Q: What does r²SCAN-L give for orthorhombic BiGa₂AlN₄ in Fmm2, No. 42?
A: The calculated VBM–CBM gap is 0.2 eV.

Q: What does HSE03 give for cubic CeSn in Pm-3m, No. 221?
A: The calculated VBM–CBM gap is 0.0 eV.

Q: What does HSE06 hybrid DFT give for Ti2RuGe2 in P4/mbm?
A: The calculated VBM–CBM gap is 0.0 eV.

Q: What does HSE12s give for tetragonal ScSe₄ in P4/mcc, No. 124?
A: The calculated VBM–CBM gap is 0.0 eV.

Q: What does HSE06 hybrid DFT give for tetragonal CdTeMoO₆ in P-42₁m, No. 113 (+3% uniaxial strain along [110])?
A: The calculated VBM–CBM gap is 4.3 eV.
In experiments on unstrained CdTeMoO6 (tetragonal, P-421m), the band gap is 3.59 eV.

Q: What does HSE06 hybrid DFT give for orthorhombic LiCuAlGaSe₄ in Ama2, No. 40?
A: The calculated VBM–CBM gap is 1.6 eV.

Q: What does revPBE0 give for cubic CaTiPb₂O₆ in F-43m, No. 216?
A: The calculated VBM–CBM gap is 4.3 eV.

Q: What does DFT-LDA give for K2NaYCl6 in R-3?
A: The calculated VBM–CBM gap is 5.1 eV.

Q: What does HSE06 hybrid DFT give for Sr2AuAsO6 in C2/m (-1.5% biaxial strain in the (010) plane)?
A: The calculated VBM–CBM gap is 3.3 eV.

Task: estimate the DFT (PBEsol) result for tetragonal InB₄N₅ in I-4, No. 82.
Answer: calculated VBM–CBM gap 4.3 eV

Q: What does HSE06 hybrid DFT give for CsK2AsO4 in I-42m (+0.5% uniaxial strain along [110])?
A: The calculated VBM–CBM gap is 5.2 eV.

Task: estimate the TASK result for rock-salt SnTe in Fm-3m (-0.8% uniaxial strain along [001]).
Answer: calculated VBM–CBM gap 0.4 eV
Experimentally, unstrained SnTe (NaCl type, Fm-3m) has a band gap of 0.3 eV.

Q: What does DFT (PBEsol) give for Pt2CoNiAl6 in Pm (+3% biaxial strain in the (001) plane)?
A: The calculated VBM–CBM gap is 0.0 eV.

Q: What does DFT-LDA give for TiPt3Li2 in Cmmm?
A: The calculated VBM–CBM gap is 0.0 eV.

Task: estimate the HSE06+D3 result for monoclinic C₁₀H₆In₂F₄N₄ in C2/m, No. 12.
Answer: calculated VBM–CBM gap 4.4 eV

Q: What does HSE06 hybrid DFT give for tetragonal NaGaTe₂ in P-4m2, No. 115 (+1% biaxial strain in the (001) plane, other dimensions held)?
A: The calculated VBM–CBM gap is 1.1 eV.